Calculated properties

crystal; case; method; average two-dimensional elastic modulus E2D [N/m]
indium monoselenide; ultrathin sheet; PET-OMat-S (machine-learned potential); 21.60